ordered W0.75Mo0.25Ge0.25Si1.75 in #25, neutral vacant Si site (VSi) (site 4 of 5), 24-atom host supercell, chemical potentials taken from the elemental phases by GGA-PBE (remark: doubtful: it includes the strain energy of another functional's geometry) → defect formation enthalpy ΔHf 2.61 eV
B2 ClCs, neutral O interstitial (O_i), supercell of 32 atoms, under cesium-rich conditions by PW91 (remark: doubtful: it includes the strain energy of another functional's geometry) → defect formation enthalpy ΔHf 1.26 eV
AlGaMgO4 in #160, neutral vacant O site (VO) (next to 3 Ga), 28-atom host supercell, chemical potentials taken from the elemental phases by LDA (remark: doubtful: it includes the strain energy of another functional's geometry) → defect formation enthalpy ΔHf 4.01 eV
BBe2F2O3Rb in #155, neutral vacant B site (VB), 36-atom host supercell, chemical potentials taken from the elemental phases by GGA-PBE → defect formation enthalpy ΔHf 11.44 eV